First-principles data

Q: What does PBEsol ΔSCF on r²SCAN+rVV10 geometries give for a Mo atom (bonded to 2 O and 2 Cl, and to 2 Mo of the surface) of intact adsorbed MoO2Cl2 on clean (110) surface of molybdenum (surface concentration Γ = 0.89 nm⁻²) (remark: its lab check passed, but had no case like this; partly dissociated, with a bond stretched by over 18%; at best metastable, as a reacted form is lower; less sure for a transition metal in a compound)?
A: The core-level Mo 3d5/2 binding energy (from the Fermi level, calibrated to one measured line) is 228.09 eV and the core-level Mo 3d5/2 binding-energy shift (relative to the substrate's own line) is 0.20 eV.